crystal & symmetry & system & functional & remark & result \\
\hline
Ba2Mg4GaSn3 & P-4m2 & +1.5% uniaxial strain along [001] & r2SCAN+rVV10 & - & density of states within about 0.2 eV of the Fermi level 0.344 states/eV per atom \\
Mg-Re-Pd compound MgRePd$_{6}$ & I4mm & - & DFT (r2SCAN) & - & density of states within about 0.2 eV of the Fermi level 0.765 states/eV per atom \\
Ti-Ir compound Ti$_{5}$Ir & Cmmm & - & HSE12+SOC & - & density of states within about 0.2 eV of the Fermi level 0.784 states/eV per atom \\
Hf-Ir-Ag compound HfIrAg & Cmcm & on the lattice of HfIrCu & OFR2 & - & density of states within about 0.2 eV of the Fermi level 0.387 states/eV per atom \\
Hf$_{2}$VCr$_{2}$N$_{5}$ (hafnium vanadium chromium nitride) & R3m & - & DFT (PBEsol) & doubtful: the average over energy may be far from the value at the Fermi level itself, and can even change the other way & density of states within about 0.2 eV of the Fermi level 0.401 states/eV per atom \\
CdGeBi2 & I-42d & - & DFT (r2SCAN) & - & density of states within about 0.2 eV of the Fermi level 0.072 states/eV per atom \\
Ta2Nb7 & C2/m & - & hybrid DFT (HSE06) & - & density of states within about 0.2 eV of the Fermi level 1.143 states/eV per atom \\
Hf-Pd-Co compound HfPdCo & I4mm & - & BEEF-vdW & - & density of states within about 0.2 eV of the Fermi level 0.739 states/eV per atom; mean Fermi velocity 2.540 10⁵ m/s; spin polarisation near the Fermi level -14.08 %; largest spin moment on one atom 1.163 μB \\
ZnO$_{2}$ (zinc oxide) & Fm$\bar{3}$m & - & TPSS & - & density of states within about 0.2 eV of the Fermi level 1.218 states/eV per atom; mean Fermi velocity 2.897 10⁵ m/s \\
V$_{5}$S$_{4}$ (vanadium sulfide) & I4/m & +1% uniaxial strain along [001], other dimensions held & MS-B86bl & - & density of states within about 0.2 eV of the Fermi level 0.621 states/eV per atom \\
Y2C electride & R-3m & - & SCAN & - & density of states within about 0.2 eV of the Fermi level 0.773 states/eV per atom; mean Fermi velocity 2.245 10⁵ m/s \\
L12 VRh$_{3}$ & - & -0.8% biaxial strain in the (001) plane & DFT (LDA) & doubtful: the average over energy may be far from the value at the Fermi level itself, and can even change the other way & density of states within about 0.2 eV of the Fermi level 0.606 states/eV per atom \\
KGa6 & Pm-3m & - & hybrid DFT (HSE06) & doubtful & density of states within about 0.2 eV of the Fermi level 0.325 states/eV per atom \\
Mn-Fe-Pt-Pd compound MnFe$_{2}$Pt$_{2}$Pd$_{5}$ & P4/mmm & on the lattice of MnFe2Pt2Ni5 & DFT (r2SCAN) & - & density of states within about 0.2 eV of the Fermi level 0.702 states/eV per atom; spin polarisation near the Fermi level -26.91 %; largest spin moment on one atom 3.811 μB \\
Sc-Pt-Ni-Ga compound Sc$_{4}$PtNi$_{2}$Ga & R$\bar{3}$m & - & DFT (LDA) & - & density of states within about 0.2 eV of the Fermi level 0.672 states/eV per atom \\
Hf-Zr-Zn-Ga compound HfZrZn$_{2}$Ga$_{4}$ & I4/mmm & +0.5% biaxial strain in the (110) plane & DFT (LDA) & - & density of states within about 0.2 eV of the Fermi level 0.281 states/eV per atom \\
LaTa$_{2}$Ge$_{2}$ (lanthanum tantalum germanide) & I4/mmm & - & DFT (PBEsol) & - & density of states within about 0.2 eV of the Fermi level 0.334 states/eV per atom \\
Nb3TiC2Sn2 & P3m1 & - & DFT (r2SCAN) & - & density of states within about 0.2 eV of the Fermi level 0.462 states/eV per atom; shear modulus (Hill average) 86.09 GPa; Young's modulus (Hill average) 218.9 GPa; elastic constant C11 254.0 GPa; elastic constant C12 86.80 GPa; elastic constant C13 122.6 GPa \\
Ag$_{2}$Sb$_{2}$SeS$_{5}$ & Cm & - & hybrid DFT (HSE06) & - & density of states within about 0.2 eV of the Fermi level 0.391 states/eV per atom \\
Ti-Cu compound Ti$_{3}$Cu & Pm$\bar{3}$m & -0.5% biaxial strain in the (110) plane & DFT (PBEsol) & - & density of states within about 0.2 eV of the Fermi level 1.663 states/eV per atom; mean Fermi velocity 1.644 10⁵ m/s; energy relative to the unstrained cell 0.136 meV/atom \\
UCo4Sn & F-43m & +0.5% uniaxial strain along [111] & DFT (PBEsol) & - & density of states within about 0.2 eV of the Fermi level 1.251 states/eV per atom; energy relative to the unstrained cell 0.211 meV/atom; uniaxial stress, positive in tension 1.014 GPa \\
Mn3CuAl4 & Pmmm & +2.4% biaxial strain in the (001) plane, other dimensions held & BLYP & - & density of states within about 0.2 eV of the Fermi level 0.845 states/eV per atom; spin polarisation near the Fermi level -38.48 %; largest spin moment on one atom 2.006 μB \\
Zr$_{5}$Al$_{2}$Si$_{3}$ (zirconium aluminum silicide) & R$\bar{3}$m & - & MS1 & - & density of states within about 0.2 eV of the Fermi level 0.481 states/eV per atom \\
Co-Pt compound CoPt$_{3}$ & P4/nmm & on the lattice of CoMn3 & hybrid DFT (HSE06) & - & density of states within about 0.2 eV of the Fermi level 0.610 states/eV per atom; spin polarisation near the Fermi level -5.60 % \\